* Co7Mg4As6 (Im-3m, cubic): r2SCAN + SOC magnetic anisotropy constant -0.044 MJ/m³, magnetic anisotropy energy -0.011 meV per magnetic atom
* ZnSnVF6 (P-31c): r2SCAN + SOC magnetic anisotropy constant 0.011 MJ/m³
* Mn2ZnBaF8 (P2/m, monoclinic): r2SCAN + SOC magnetic anisotropy constant 0.067 MJ/m³, magnetic anisotropy energy 0.036 meV per magnetic atom
* NbV2Ir3 (P4/mmm): r2SCAN + SOC magnetic anisotropy constant 1.41 MJ/m³, magnetic anisotropy energy 0.38 meV per magnetic atom, magnetic anisotropy field 16 T, magnetic hardness parameter 5.91, bound on the energy product 10 kJ/m³
* BaSr2Fe2O6 (I4/mmm): r2SCAN + SOC magnetic anisotropy constant -0.44 MJ/m³, magnetic anisotropy energy -0.22 meV per magnetic atom
* Rb2CrMoN4 (R3): r2SCAN + SOC magnetic anisotropy constant -0.0010 MJ/m³, magnetic anisotropy energy -0.0008 meV per magnetic atom
* Al3CoNb2 (P6_3/mmc, hexagonal): r2SCAN + SOC magnetic anisotropy constant 0.31 MJ/m³, magnetic anisotropy energy 0.17 meV per magnetic atom
* Co3K2Se4 (Fmmm, orthorhombic): r2SCAN + SOC magnetic anisotropy constant 0.066 MJ/m³, magnetic anisotropy energy 0.028 meV per magnetic atom
* GaCo8Fe4Ge3 (R-3m, rhombohedral): r2SCAN + SOC magnetic anisotropy constant -0.013 MJ/m³, magnetic anisotropy energy -0.0012 meV per magnetic atom
* Co2Mn8C (Pmmm, orthorhombic): r2SCAN + SOC magnetic anisotropy constant 0.53 MJ/m³, magnetic anisotropy energy 0.044 meV per magnetic atom
* PdVTi2 (Ama2, orthorhombic): r2SCAN + SOC magnetic anisotropy constant 0.30 MJ/m³, magnetic anisotropy energy 0.11 meV per magnetic atom
* Fe2As3Te (Pm, monoclinic): r2SCAN + SOC magnetic anisotropy constant 0.29 MJ/m³, magnetic anisotropy energy 0.092 meV per magnetic atom